First-principles data

We ran r2SCAN with hybrid band edges on amorphous Be0.8Ca0.2O deposited on 4H-SiC (remark: a learned potential made the glass; this method failed a lab check: barrier for electrons) and found that its conduction band offset (CBO, Be0.8Ca0.2O minus 4H-SiC) is 1.328 eV.
When ErAs on α-Ga2O3(0001) is calculated with r2SCAN with HSE06 band edges (remark: this method failed its lab check; 4f levels left out), the electron injection barrier is 0.88 eV and the hole injection barrier is 3.74 eV.
When amorphous La0.8Mg0.2O1.4 deposited on 4H-SiC is calculated with r2SCAN with hybrid band edges (remark: a learned potential made the glass; this method failed a lab check: barrier for electrons), the conduction band offset (CBO, La0.8Mg0.2O1.4 minus 4H-SiC) is 0.03 eV.
We ran r2SCAN+rVV10 with HSE06 band edges on a film of Fm-3m Pt(100) on P4/nmm Ba2OTe(001) (remark: this method failed a lab check: a barrier's change between two metals on one substrate) and found that its electron injection barrier is 0.23 eV and its hole injection barrier is 2.19 eV.
We ran r2SCAN with HSE06 band edges on YPb2 on top of AlN(0001) (remark: this method failed its lab check) and found that its electron injection barrier is 2.40 eV and its hole injection barrier is 3.21 eV.
When Ta2Si on top of AlGaN2(000-1) is calculated with r2SCAN with HSE06 band edges (remark: this method failed its lab check), the electron injection barrier is 1.43 eV and the hole injection barrier is 2.75 eV.
We ran r2SCAN with HSE06 band edges on Ta2Si on top of β-Ga2O3(010) (remark: this method failed its lab check) and found that its electron injection barrier is 0.67 eV and its hole injection barrier is 3.51 eV.
When NaTaO3(001) with a Pd(111) overlayer is calculated with r2SCAN+rVV10 with HSE06 band edges, the electron injection barrier is 0.84 eV.
When amorphous La0.8Nb0.2O1.7 on GaN is calculated with r2SCAN with hybrid band edges (remark: a learned potential made the glass; this method failed a lab check: barrier for electrons), the conduction band offset (CBO, La0.8Nb0.2O1.7 minus GaN) is 1.71 eV.
We ran r2SCAN+rVV10 with HSE06 band edges on W(110) on Y2Si2O7(111) (thortveitite structure) (remark: the interface didn't stay intact) and found that its electron injection barrier is 1.98 eV.
When PdGa on top of Ge(110) is calculated with r2SCAN with HSE06 band edges (remark: this method failed its lab check), the electron injection barrier is 0.56 eV and the hole injection barrier is 0.09 eV.
When a film of I4/mmm Mn3Ga(001) on P-3m1 Er2O2Se(01-11) is calculated with r2SCAN+rVV10 with HSE06 band edges (remark: this method failed a lab check: a barrier's change between two metals on one substrate; 4f levels left out), the electron injection barrier is 1.11 eV and the hole injection barrier is 1.86 eV.
When LaRu2 on top of InP(110) is calculated with r2SCAN with HSE06 band edges (remark: this method failed its lab check), the electron injection barrier is 0.27 eV and the hole injection barrier is 1.06 eV.
When HfRu on top of CdSe(10-10) is calculated with r2SCAN with HSE06 band edges (remark: this method failed its lab check), the electron injection barrier is -0.08 eV and the hole injection barrier is 1.50 eV.
We ran r2SCAN+rVV10 with HSE06 band edges on TiO2-ended BaTiO3(001) with a Pb(111) overlayer and found that its electron injection barrier is 0.02 eV.
When Rh2Sn on top of β-Ga2O3(100) is calculated with r2SCAN with HSE06 band edges (remark: this method failed its lab check), the electron injection barrier is 0.47 eV and the hole injection barrier is 3.71 eV.
We ran r2SCAN+rVV10 with HSE06 band edges on CdF2(111) with a Sn(100) overlayer and found that its electron injection barrier is 0.27 eV.
We ran r2SCAN+rVV10 with HSE06 band edges on P4/nmm HfSiS(001) on P63/mmc CaIn2P2(0001) (remark: this method failed a lab check: a barrier's change between two metals on one substrate) and found that its electron injection barrier is 1.10 eV and its hole injection barrier is 0.04 eV.
When Ni4B3 on top of InGaAs2(001) is calculated with r2SCAN with HSE06 band edges (remark: this method failed its lab check), the electron injection barrier is 0.11 eV and the hole injection barrier is 0.41 eV.
When YSb on top of CdSe(0001) is calculated with r2SCAN with HSE06 band edges (remark: this method failed a lab check: a barrier's change between two contacts on one III–V crystal; this method failed a lab check: a barrier's change between two nitrides or other such compounds on Si or Ge), the electron injection barrier is -0.20 eV and the hole injection barrier is 1.62 eV.
We ran r2SCAN+rVV10 with HSE06 band edges on a film of Im-3m Cs(110) on Fd-3m ZnGa2O4(110) (remark: this method failed a lab check: a barrier's change between two metals on one substrate) and found that its electron injection barrier is 0.24 eV and its hole injection barrier is 4.18 eV.
When Ti2Ga on InAs(001) is calculated with r2SCAN with HSE06 band edges (remark: this method failed its lab check), the electron injection barrier is -0.53 eV and the hole injection barrier is 0.77 eV.
We ran r2SCAN+rVV10 with HSE06 band edges on a film of I4/mmm HfH2(101) on I4/mcm SrS2(112) (remark: this method failed a lab check: a barrier's change between two metals on one substrate) and found that its electron injection barrier is 1.00 eV and its hole injection barrier is 1.38 eV.
We ran r2SCAN+rVV10 with HSE06 band edges on a film of P4/nmm ZrSiSe(001) on P-3m1 HfS2(0001) (remark: this method failed a lab check: a barrier's change between two metals on one substrate) and found that its electron injection barrier is 0.30 eV and its hole injection barrier is 1.54 eV.